{"compound": "La-Pt-Zn compound La6PtZn5", "space_group": "No. 12", "system": "neutral zinc self-interstitial, 36-atom simulation cell", "method": "DFT-r2SCAN", "largest atomic shift in the host crystal [Å]": 1.231}
{"compound": "Ca-Zn-Al compound Ca6ZnAl", "space_group": "No. 12", "system": "neutral zinc self-interstitial, 32-atom simulation cell", "method": "DFT-r2SCAN", "largest atomic shift in the host crystal [Å]": 0.185}
{"compound": "Y2TaNbSi2 (yttrium tantalum niobium silicide)", "space_group": "No. 115", "system": "neutral niobium self-interstitial, 24-atom simulation cell", "method": "DFT-r2SCAN", "largest atomic shift in the host crystal [Å]": 0.341}
{"compound": "Sc-Pd-Cu compound Sc2PdCu", "space_group": "No. 225", "system": "neutral interstitial oxygen atom, 32-atom simulation cell", "method": "DFT-r2SCAN", "largest atomic shift in the host crystal [Å]": 0.442}
{"compound": "Fe3Co", "space_group": "I4/mmm", "system": "neutral O interstitial, 32-atom cell", "method": "DFT-PBEsol", "largest atomic shift in the host crystal [Å]": 0.249}
{"compound": "Y4InSnC2 (yttrium indium tin carbide)", "space_group": "No. 187", "system": "neutral tin self-interstitial, 32-atom simulation cell", "method": "DFT-r2SCAN", "largest atomic shift in the host crystal [Å]": 2.107}
{"compound": "Sr2PdCu4Sb3 (strontium palladium copper antimonide)", "space_group": "No. 115", "system": "neutral strontium self-interstitial, 30-atom simulation cell", "method": "DFT-r2SCAN", "largest atomic shift in the host crystal [Å]": 1.440}
{"compound": "Ag3 P1 Se4", "space_group": "No. 218", "system": "neutral interstitial oxygen atom, 32-atom simulation cell", "method": "DFT-r2SCAN", "largest atomic shift in the host crystal [Å]": 0.515}